First-principles data

formula & system & method & result \\
\hline
bare Al(111) facet & reaction Me* + H* → CH4 (ligand's removal by adsorbed hydrogen; following CH4 → Me* + H*), A = 1.10 nm² per surface cell & r2SCAN+rVV10 & transition-state interatomic distance of the H–C bond made in the reaction 1.57 Å; R(H-Al) in the transition-state geometry, shorter of the two bonds broken 2.15 Å; TS bond length of the longer of the two H–Al bonds that are cleaved 2.20 Å; R(C-Al) in the transition-state geometry, bond broken 2.20 Å; lower bound on the magnitude of the imaginary frequency at the transition state 1346 cm-1 \\
hydroxylated α-Al2O3(0001) (15.3 bridging OH nm⁻²) & reaction O-InMe2* + H2O → O-InMe(OH)* + CH4 (co-reactant's ligand exchange; following O-H* + InMe3 → O-InMe2* + CH4; the grafted In is bonded to one O and one OH of the surface), in-plane supercell area of 1.37 nm² & r2SCAN+rVV10 & TS bond length of the new H-C bond 1.43 Å; TS bond length of the new In-O bond 2.34 Å; saddle-point distance R(O···H) of the bond broken in the reaction 1.23 Å; saddle-point distance R(In···C) of the bond broken in the reaction 2.47 Å; transition-state ν_imag (lower bound) 1183 cm-1 \\